a w-Al₀.₆₇Sc₀.₃₃N(0001) capacitor (Al(111) electrodes, shorted, V = 0) (8 cation planes thick, ordered alloy with zigzag chains of the rarer cation, fcc Al strained to fit the film, abrupt single-domain model, with 1/3 N removed for each outermost cation at its top interface, at the bottom electrode) was studied in PBEsol with a finer k-mesh on r2SCAN+rVV10 geometries (remark: the same calculation in r2SCAN+rVV10 missed its lab check; an electrode reconstructed; includes any change in the interface's bonding), where its Φ_n(P away from electrode) − Φ_n(P toward electrode) equals -0.22 eV.

a short-circuited SrVO₃(001)/ZrO₂(001)/SrVO₃(001) capacitor with a polar Pca2_1 film and VO₂-terminated electrodes (8 cation planes thick, cubic perovskite SrVO3 strained to fit the film, abrupt single-domain model, polarization counted from cubic fluorite) was studied in r2SCAN+rVV10 (remark: this method missed its lab check; the electrode is strained by up to 6.3%; an electrode reconstructed; sensitive to spin; includes any change in the interface's bonding), where its Φ_n(P away from electrode) − Φ_n(P toward electrode) equals -1.08 eV, its electron barrier change ΔΦ_n upon switching, scaled to the thick-film limit (polarization away from the electrode minus toward it) equals -0.82 eV and its effective screening length of the metal–ferroelectric interface equals -0.067 Å.